Computed values

When tBuNH2 adsorbed on Si(111), with one H on each top Si atom (coverage 0.87 per nm², intact) is calculated with r2SCAN+rVV10, the shortest nonbonded distance from adsorbate H to surface H is 2.22 Å.
When Al at the Y position (AlY) in cubic Y2O3 [Ia-3] (charge +2, spin 1, on the Y site with 6 O at a mean 2.28 Å, about C2 symmetry, nucleus: O with 4 Y at 2.22 to 2.38 Å, 2.74 Å from the atom with the most spin, mean of 2 alike) is calculated with PBEsol on HSE06 geometries, the isotropic ¹⁷O hyperfine coupling a is -5.37 MHz, the axial ¹⁷O hyperfine coupling b (A∥ = a + 2b) is -9.62 MHz and the net spin on the atom (in its Voronoi cell) is 0.126 electrons.
We ran ωB97M-V/C-PCM//B3LYP-D4 on the aqueous cleavage of the Ge-Si bond of GeH(SiH3)2-SiH3 (a cluster model of SiGe) by NH2O⁻ (3 further explicit waters, etchant at 1 mol/L, direct path with no adduct) (remark: this method missed its lab check; the change with temperature is unreliable; ωB97M-V's barriers for Ge and SiGe are far above those from measured etch rates) and found that its log10 of the Eyring rate per bond in s⁻¹ (80 °C, 1 mol/L of etchant) is -6.9.
We ran r2SCAN on a missing O atom neighboring Ca at the Zr position (VO–CaZr) in monoclinic ZrO2 [P21/c] (charge -2, on the O site with 3 Zr at 2.05 to 2.16 Å) (remark: such values missed their lab check) and found that its initial-state O 1s binding-energy shift from the perfect crystal (one atom 3.3 Å from the defect's centre) is -0.29 eV, its initial-state O 1s binding-energy shift from the perfect crystal (one atom 3.4 Å from the defect's centre, the lower in value of 2 sorts there) is -0.56 eV, its initial-state O 1s binding-energy shift from the perfect crystal (one atom 3.4 Å from the defect's centre, the higher in value of 2 sorts there) is -0.34 eV, its initial-state O 1s binding-energy shift from the perfect crystal (one atom 3.5 Å from the defect's centre) is -0.22 eV and its initial-state O 1s binding-energy shift from the perfect crystal (mean over 2 atoms 3.6 Å from the defect's centre) is -0.24 eV.